Task: estimate the r2SCAN meta-GGA result for ordered Ta0.5Nb0.5V2 (F-43m) (on the lattice of ZrNbV4).
Answer: lowest zone-centre optic mode frequency (negative when imaginary) 136.8 cm^-1

Q: What does PET-OMat-S (machine-learned potential) give for RuPSe (P21/c) (+1.5% biaxial strain in the (001) plane)?
A: The lowest zone-centre optic mode frequency (negative when imaginary) is 125.0 cm^-1.

Q: What does HISS give for the Ca-Pd-Al compound CaPdAl6 (P4/mmm) (-1.6% biaxial strain in the (001) plane)?
A: The lowest zone-centre optic mode frequency (negative when imaginary) is 112.3 cm^-1.

Task: estimate the DFT (PBEsol) result for ordered Mg0.5Hg0.5S (P3m1) (+2.25% uniaxial strain along [1-100], other dimensions held).
Answer: lowest zone-centre optic mode frequency (negative when imaginary) 24.44 cm^-1

Task: estimate the DFT (PBEsol) result for lanthanum scandium sulfide (LaScS3) (Cmcm) (on the lattice of LaYS3).
Answer: lowest zone-centre optic mode frequency (negative when imaginary) 69.92 cm^-1

Q: What does DFT (PBEsol) give for TaNbCN (Pmm2)?
A: The lowest zone-centre optic mode frequency (negative when imaginary) is 166.9 cm^-1, the electron-phonon coupling strength λ is 0.421 and the mean free path of electrons at 300 K is 5.315 nm.

Task: estimate the DFT (PBEsol) result for magnesium lead zinc selenide (MgPb2ZnSe4) (P-42m) (on the lattice of MgCd2ZnSe4).
Answer: lowest zone-centre optic mode frequency (negative when imaginary) -48.68 cm^-1

Q: What does r2SCAN meta-GGA give for Na2PtS2 (Immm)?
A: The lowest zone-centre optic mode frequency (negative when imaginary) is 90.99 cm^-1, the one-third of the trace of the high-frequency dielectric tensor is 5.792 and the mean long-wavelength refractive index is 2.407.

Q: What does MACE-MPA-0 (machine-learned potential) give for IrPtGe4 (P4/mmm)?
A: The lowest zone-centre optic mode frequency (negative when imaginary) is 75.62 cm^-1.

Task: estimate the r2SCAN meta-GGA result for ordered Ba0.5Sr0.5Te (R-3m).
Answer: lowest zone-centre optic mode frequency (negative when imaginary) 78.21 cm^-1, one-third of the trace of the high-frequency dielectric tensor 5.343, mean long-wavelength refractive index 2.312 and optical birefringence (extraordinary minus ordinary) 0.006

Q: What does B3LYP+SOC give for beryllium gallium aluminum selenide (BeGaAlSe4) (I-4)?
A: The lowest zone-centre optic mode frequency (negative when imaginary) is 98.37 cm^-1.

Q: What does r2SCAN meta-GGA give for scandium zirconium vanadium phosphide (ScZrV2P2) (I4mm)?
A: The lowest zone-centre optic mode frequency (negative when imaginary) is 174.2 cm^-1.

Q: What does HSE06 hybrid DFT give for the Mg-Au-Sn compound MgAu2Sn (Fm-3m)?
A: The lowest zone-centre optic mode frequency (negative when imaginary) is 57.16 cm^-1.

Task: estimate the PET-OMAD-S+D3(BJ) (machine-learned potential) result for copper aluminium diselenide (Pm) (at 0.5 GPa).
Answer: lowest zone-centre optic mode frequency (negative when imaginary) 72.93 cm^-1

Task: estimate the HSE06 hybrid DFT result for manganese gold nitride (Mn3AuN) (Pm-3m) (remark: not the ground state).
Answer: lowest zone-centre optic mode frequency (negative when imaginary) 125.8 cm^-1

Q: What does r2SCAN meta-GGA give for Zr3N2 (R-3m) (+2.4% uniaxial strain along [1-100], other dimensions held)?
A: The lowest zone-centre optic mode frequency (negative when imaginary) is 101.1 cm^-1.

Task: estimate the r2SCAN meta-GGA result for the Ti-Cr compound TiCr5 (C2/m) (-1.6% biaxial strain in the (010) plane).
Answer: lowest zone-centre optic mode frequency (negative when imaginary) 221.6 cm^-1

Task: estimate the DFT (PBEsol) result for LaMnAsO6 (P312).
Answer: lowest zone-centre optic mode frequency (negative when imaginary) 119.8 cm^-1

Q: What does r2SCAN meta-GGA give for ScAgCuSn (F-43m)?
A: The lowest zone-centre optic mode frequency (negative when imaginary) is 102.7 cm^-1.

Q: What does DFT (PBEsol) give for the Ru-Cu-Al compound RuCu2Al2 (Cm)?
A: The lowest zone-centre optic mode frequency (negative when imaginary) is 136.3 cm^-1, the electron-phonon coupling strength λ is 0.281 and the mean free path of electrons at 300 K is 7.170 nm.

Q: What does MACE-MPA-0 (machine-learned potential) give for Ta4AuC2S (P-6m2) (remark: doubtful: it relaxed to a cell whose proportions differ from the given one's by over 8%)?
A: The lowest zone-centre optic mode frequency (negative when imaginary) is 30.70 cm^-1.

Task: estimate the rVV10 result for TiMoS3Se (P3m1) (+0.75% uniaxial strain along [11-20]).
Answer: lowest zone-centre optic mode frequency (negative when imaginary) 26.26 cm^-1

Q: What does DFT-LDA give for AgNCO (Cmcm) (remark: doubtful: it relaxed to a cell whose proportions differ from the given one's by over 8%)?
A: The lowest zone-centre optic mode frequency (negative when imaginary) is 14.31 cm^-1.

Task: estimate the r2SCAN meta-GGA result for SnGe4Pb (P3m1) (remark: metallic, and in good metals electrons carry most of the heat; the lattice part leaves out scattering by electrons, so may be too high).
Answer: lowest zone-centre optic mode frequency (negative when imaginary) 35.39 cm^-1, lattice thermal conductivity (κxx + κyy + κzz)/3 at 300 K 13.81 W/(m K), κL (⊥ c, 300 K) 15.16 W/(m K), lattice thermal conductivity κL along c at 300 K 11.11 W/(m K) and isotropic average of the lattice thermal conductivity tensor at 300 K in the absence of isotopic disorder 14.60 W/(m K)